Simulation summary

ωB97M-V//r²SCAN+rVV10 gives the etch step (*O)3SiF + Cl2(g) → (*O)2SiClF + *OCl (Cl2 breaking the Si-O back bond) on F-covered amorphous SiO2 (4.1 F atoms/nm²) (initial Si site coordination: 1 F at 1.56 Å + 3 O at 1.61/1.62/1.63 Å, A_cell = 1.45 nm²) (remark: r2SCAN+rVV10 missed its lab check on barriers; a lower path may exist; a spin crossing wasn't calculated; one patch of a glass that a learned potential made; one site of one small amorphous model; the surface is metastable, as it has a lower form) an activation energy from the adsorbed state of 4.03 eV, an ETS relative to the separated reactants of 3.65 eV, an activation energy of the reverse reaction of 3.34 eV and an Ea,overall (largest rise from any state to a later one) of 4.03 eV.

HISS predicts that V_Ga near the interface of pseudomorphic Al0.5Ga0.5N on GaN(0001) (Ga-polar (0001) GaN/Al0.5Ga0.5N interface 1, 6.2 Å deep in GaN, 4 N neighbours, EF = E_VBM(GaN), referenced to α-Ga) (remark: one site in one model; a broken-symmetry spin state; a hybrid's energy for a metal is a doubtful reference; not checked against measurements) has a defect formation energy E_f for q = +1 of 6.70 eV.

PBEsol ΔSCF on r²SCAN+rVV10 geometries gives a C atom (in CH3; bonded to 3 H, and to Si of the surface) of reacted ZnMe2 (split into CH3ClZn (with Cl from the slab, with no bond to the surface) and CH3 (on Si)) on Si(100)-(2×1), with one Cl on each dimer atom (coverage 0.85 per nm²) (remark: not checked against measurements; other products may be lower) a core-level C 1s binding-energy shift (relative to C bonded to 3 H and Zn in gaseous ZnMe2) of -0.49 eV.

LAK on r²SCAN geometries predicts that an O atom (bonded to 3 Ga; 2.72 Å from the defect) at an O vacancy (charge 0; the missing O was bonded to 3 Ga; nearest metals Ga at 1.5 Å, Ga at 1.7 Å, Ga at 2.9 Å, Ga at 3.0 Å and Zn at 3.5 Å) in Ga-Zn-O in the amorphous phase (Ga:Zn at. ratio 5:1) (remark: such values missed their lab check; a learned potential made the glass) has a C_Q(¹⁷O) of 5.98 MHz.

r2SCAN meta-GGA predicts that an O atom (bonded to 3 Ga; 3.33 Å from the defect) at an O vacancy holding one H (charge -1; as H on metal; the missing O was bonded to 3 Ga; nearest metals Ga at 2.0 Å, Ga at 2.0 Å, Ga at 2.6 Å, Ga at 2.7 Å and Ga at 3.0 Å) in Ga2O3 in the amorphous state (remark: not checked against measurements; a learned potential made the glass; metals trap two of the electrons; without the cell's charged background, about 0.2 eV higher per unit of positive charge; with the core hole its sign may differ) has an initial-state O 1s core-level binding energy shift relative to the O average in the defect-free film of -0.38 eV and a defect-induced initial-state shift in the O 1s binding energy of the same atom of -0.01 eV.

HSE06 at r²SCAN's lattice gives the Zn–F complex (Zn(Ga)–F(i)) in wurtzite GaN (charge state 0, C1 symmetry) (remark: the structure may be metastable in r2SCAN) a defect bond length d_F-N from a single-k-point calculation in the 72-site supercell of 1.472 Å.

r²SCAN+rVV10 gives EtSH adsorbed on fluorinated wurtzite ZnO(0001), with 5.6 bridging F per nm² (coverage 0.92 per nm², intact) (remark: the slab has an unscreened polarization field; a bond of the surface opens) a surface preparation energy (distortion to the adsorption geometry) of 0.46 eV, an E(adsorbate in adsorbed geometry) − E(relaxed free adsorbate) of 0.03 eV, an E_int between the deformed adsorbate and surface of -1.68 eV and a nonlocal vdW term of the adsorption energy of -0.33 eV.

PBEsol + Landauer transport predicts that Sc at the Σ9 (114)[1-10] symmetric tilt grain boundary in bcc Mo (substituting for Mo, 2.37 solute atoms per nm²) (remark: the same calculation in r2SCAN missed its lab check on pure metals' clean boundaries; may not be converged) has a solute-induced increase in specific grain boundary resistance of 0.007 fΩ m², a resistance-area product of 0.846 fΩ m², a mean reflection coefficient for electrons of 51.7 % and a specific Landauer conductance (per unit area) of 0.6113 ×10¹⁵ S/m².

HSE06 on r²SCAN geometries predicts that an In atom (bonded to 6 O; 3.42 Å from the defect) (the lower in coupling of 2 such) at interstitial H (charge -1; as H on metal; nearest metals Ga at 1.6 Å, Ga at 2.9 Å, In at 3.4 Å, In at 3.4 Å and Ga at 3.5 Å) in In-Ga-O in the amorphous phase (In:Ga at. ratio 1:5) (remark: such values missed their lab check, which had only other elements; a learned potential made the glass; usually not the lowest form at this charge) has a C_Q (e²qQ/h) of ¹¹⁵In of -237 MHz.

DFT (PBEsol) predicts that the band of the rock of CH3 bonded to C (mixed with the N-C stretch of CH2 bonded to C and N; C-C stretch of CH3 bonded to C; the 2nd highest in wavenumber of 3 such; one mode per cell) at the reacting site after the step Hf(NEtMe)4 → Hf(NEtMe)3* + NEtMe* on clean Ge(100)-p(2×2) with buckled dimers (simulation cell of 1.3 nm²) (remark: another conformer than in r2SCAN+rVV10; the product may have lower forms) has a harmonic vibrational frequency of 866 cm-1.

r2SCAN meta-GGA gives Au impurity in Ta4N5 [I4/m, #87] (rich limits from the elemental reference phases or the onset of spontaneous vacancy formation, neglecting secondary compound phases) (remark: not checked against measurements; a lower, disordered structure isn't counted; this route is in doubt) a Q_int (equilibrium, Ta-rich, from the most stable site) of 7.17 eV and a Q_int (equilibrium, N-rich, from the most stable site) of 6.04 eV.

optB88-vdW//rev-vdW-DF2 gives the reaction cyclo[CH(SiI)CHCHCHCH]* → (Cp)* + SiI* on Si-terminated HfSi(210) (axes b < c < a) (remark: the same calculation in rev-vdW-DF2 missed its lab check; the saddle has no imaginary mode on a rigid slab) an energy barrier for the surface reaction from the adsorbed initial state of 0.52 eV.

r2SCAN meta-GGA gives V_O + H near the interface of a-Al2O3 on a-SiO2 (within non-crystalline Al2O3, 2.6 Å from interface no. 1) (remark: one site in one model; not checked against measurements) an Eb(H) at constant q = +1 (vs. free H atom, Eb > 0 means bound) of 3.69 eV.

ωB97M-V/SMD//B3LYP-D4 with no outer waters gives the aqueous conversion of [Ni(C6H18N4)(H2O)2]²⁺ (octahedral, triplet, ligand bound by 4 amine N) to [Ni(C6H18N4)]²⁺ (square planar, singlet, ligand bound by 4 amine N) (balanced by liquid water; ligand, in any protonation state: triethylenetetramine) (remark: not checked against measurements) a change in standard Gibbs free energy at 25 °C of 29.9 kJ mol⁻¹.

r²SCAN with a full core hole gives an O atom (neighbours Zn at 1.97 Å (which has 4 O), Zn at 2.00 Å (5 O), Ga at 2.06 Å (5 O), In at 2.25 Å (5 O)) in amorphous 1:4:1 indium-gallium-zinc oxide (defect-free, quenched sample 6, rearranged to a lower-energy structure, broadened by 1 eV, energy axis aligned to the experimental ZnO peak) (remark: not checked against measurements; a learned potential made the glass) an O K-edge absorption cross section at the 1st of 2 peaks of 1.26 Mb and an oxygen K-edge photoabsorption cross section at peak 2 of 2 of 0.76 Mb.

r²SCAN + T-matrix and Boltzmann transport predicts that Si on In's site in wurtzite InN [P63mc] (charge +1, no free-carrier scattering, averaged over directions) (remark: this method missed its lab check on dopants that give free carriers; the defect's scattering is probably a little low) has a critical defect density nc for a 10% loss of lattice thermal conductivity (LTC) at 300 K of 5.8e+18 cm⁻³ and a critical defect density nc for a 50% loss of lattice thermal conductivity (LTC) at 300 K of 1.1e+20 cm⁻³.